{"compound": "one Ta adatom at the A step of Pt(111), the step with a square microfacet", "method": "transition-state theory on PBEsol", "remark": "the same calculation in r2SCAN+rVV10 missed its lab check on barriers; the adatom is metastable, as it's lower once it enters or rearranges the surface; the prefactor is assumed, and may be tenfold off; only a scale, as the barrier is under 3 kT", "rate per path of descending the step by exchange (25 °C) [s⁻¹]": 1e+12, "rate per path of descending the step by exchange (100 °C) [s⁻¹]": 1.3e+12, "rate per path of descending the step by exchange (250 °C) [s⁻¹]": 1.6e+12, "rate per path of descending the step by exchange (400 °C) [s⁻¹]": 1.9e+12}
{"compound": "a single Bi adatom at an A step (with a square microfacet) of Ni(111)", "method": "transition-state theory on r2SCAN+rVV10 with RPBE's prefactor", "remark": "this method missed its lab check on barriers; the prefactor is assumed, and may be tenfold off", "rate per path of descending the step by exchange (25 °C) [s⁻¹]": 9200, "rate per path of descending the step by exchange (100 °C) [s⁻¹]": 380000, "rate per path of descending the step by exchange (250 °C) [s⁻¹]": 2.7e+07, "rate per path of descending the step by exchange (400 °C) [s⁻¹]": 2.8e+08}
{"compound": "lone Fe adatom on stepped Ir(111) at the B step (triangular microfacet)", "method": "transition-state theory on RPBE with r2SCAN+rVV10's prefactor", "remark": "the same calculation in r2SCAN+rVV10 missed its lab check on barriers; the prefactor is assumed, and may be tenfold off", "rate per path of descending the step by exchange (25 °C) [s⁻¹]": 0.46, "rate per path of descending the step by exchange (100 °C) [s⁻¹]": 170, "rate per path of descending the step by exchange (250 °C) [s⁻¹]": 150000, "rate per path of descending the step by exchange (400 °C) [s⁻¹]": 6.3e+06}
{"compound": "a single Ni adatom at a close-packed step of Ag(100)", "method": "transition-state theory on PBEsol with r2SCAN+rVV10's prefactor", "remark": "the same calculation in r2SCAN+rVV10 missed its lab check on barriers; the adatom is metastable, as it's lower once it enters or rearranges the surface; functionals disagree on its spin; the prefactor is assumed, and may be tenfold off", "rate per path of descending the step by exchange (25 °C) [s⁻¹]": 2.3e+07, "rate per path of descending the step by exchange (100 °C) [s⁻¹]": 2.6e+08, "rate per path of descending the step by exchange (250 °C) [s⁻¹]": 4.1e+09, "rate per path of descending the step by exchange (400 °C) [s⁻¹]": 1.9e+10}
{"compound": "a single Ni adatom at a close-packed step of V(110)", "method": "transition-state theory on r2SCAN+rVV10 with PBEsol's prefactor", "remark": "this method missed its lab check on barriers; the adatom is metastable, as it's lower once it enters or rearranges the surface; the prefactor is assumed, and may be tenfold off", "rate per path of descending the step by exchange (25 °C) [s⁻¹]": 1.5e+07, "rate per path of descending the step by exchange (100 °C) [s⁻¹]": 1.6e+08, "rate per path of descending the step by exchange (250 °C) [s⁻¹]": 2.4e+09, "rate per path of descending the step by exchange (400 °C) [s⁻¹]": 1.1e+10}
{"compound": "isolated Al adatom at an Mn-alloyed B-type step edge on Al(111) (Mn in alternate edge sites)", "method": "transition-state theory on r2SCAN+rVV10 with PBEsol's prefactor", "remark": "this method missed its lab check on barriers; the added element's arrangement is assumed; only a scale, as the barrier is under 3 kT", "rate per path of descending the step by exchange (100 °C) [s⁻¹]": 5.2e+10, "rate per path of descending the step by exchange (250 °C) [s⁻¹]": 1.2e+11, "rate per path of descending the step by exchange (400 °C) [s⁻¹]": 1.9e+11}
{"compound": "one Zn adatom at the A step of Cu(111), the step with a square microfacet", "method": "transition-state theory on PBEsol with r2SCAN+rVV10's prefactor", "remark": "the same calculation in r2SCAN+rVV10 missed its lab check on barriers; the prefactor is assumed, and may be tenfold off", "rate per path of descending the step by exchange (25 °C) [s⁻¹]": 230000, "rate per path of descending the step by exchange (100 °C) [s⁻¹]": 5.4e+06, "rate per path of descending the step by exchange (250 °C) [s⁻¹]": 2e+08, "rate per path of descending the step by exchange (400 °C) [s⁻¹]": 1.5e+09}
{"compound": "single Ti adatom at a B-type step on Ti(0001)", "method": "transition-state theory on RPBE with PBEsol's prefactor", "remark": "the same calculation in r2SCAN+rVV10 missed its lab check on barriers; functionals disagree on its spin; the prefactor is assumed, and may be tenfold off", "rate per path of descending the step by exchange (25 °C) [s⁻¹]": 160000, "rate per path of descending the step by exchange (100 °C) [s⁻¹]": 3.9e+06, "rate per path of descending the step by exchange (250 °C) [s⁻¹]": 1.5e+08, "rate per path of descending the step by exchange (400 °C) [s⁻¹]": 1.2e+09}